[r²SCAN] MnPt(CN)3 (space group P-1): largest local moment = 4.02 μ_B, spontaneous magnetization = 0.00 T, energetic preference for ferromagnetism over the lowest-lying alternative ordering = -19 meV per magnetic atom
[LDA] EuIrGaSn (space group Cmc21): cell volume per atom = 20.0 Å^3/atom
[GGA-PBE] OsCrSr₂O₆ (space group Fm3̄m, no. 225): density ρ = 7.07 g/cm3, signed distance to the hull of all other phases (positive above) = 86 meV per atom, atomization energy per atom = 5.56 eV per atom
[r²SCAN] Cd3(AsO4)2 (space group C2): elastic shear modulus = 31 GPa, modulus of elasticity = 84 GPa
[r²SCAN] Zn₁₄Ni₉Y₆ (space group Fm3̄m, no. 225): formation energy from the elements = -0.37 eV per atom
[r²SCAN] CuOHF (space group Pna2₁, no. 33): density ρ = 4.67 g/cm3, signed distance to the hull of all other phases (positive above) = 45 meV per atom, atomization energy per atom = 3.75 eV per atom
[GGA-PBE] U₃B₁₆ (space group Amm2, no. 38): formation energy from the elements = -0.30 eV per atom
[r²SCAN] Mg2MoN3 (space group Cmcm): cell volume per atom = 11.7 Å^3/atom
[r²SCAN+U, with Eu²⁺ and U = 5 eV] Eu2HIF2 (space group P-3m1): position of the lowest unoccupied 4f level (r2SCAN+U) = 11.6 eV, energy position of the topmost occupied 4f state from r²SCAN+U = 1.0 eV
[r²SCAN] AlAuPd₂ (space group P4/mmm, no. 123): total magnetic moment per atom = 0.00 μB per atom
[HSE] HfCs₂O₃ (space group Cmcm, no. 63): formation energy from the elements = -2.50 eV per atom
[rev-vdW-DF2] AgAuBr2Cl2 (space group C2/c): cell volume per atom = 26.1 Å^3/atom